Calculated properties

We ran PBE on GaInN<sub>2</sub> in P-4m2 and found that its density is 6.418 g/cm³, its mean distance to the nearest neighbour is 2.037 Å, its mean distance from Ga to its 4 nearest neighbours is 1.997 Å and its mean distance from In to its 4 nearest neighbours is 2.159 Å.
When Sn<sub>3</sub>SiGe<sub>4</sub> in Amm2 is calculated with PBE, the density is 6.236 g/cm³, the mean distance to the nearest neighbour is 2.677 Å, the lattice constant a is 6.002 Å, the lattice constant b is 5.434 Å, the lattice constant c is 11.02 Å and the mean distance from Sn to its 6 nearest neighbours is 2.986 Å.